At the DFT-PBEsol level, a sheet of Sn3PbS2Se2 (remark: doubtful) shows an electron affinity (EA) of 3.41 eV.

According to PET-MAD-S 1.6 (machine-learned potential), GaInN2 (Pmn21) (Pm order with 50% unlike pairs) has an energy relative to the ordered P3m1 structure of -29.63 meV per atom.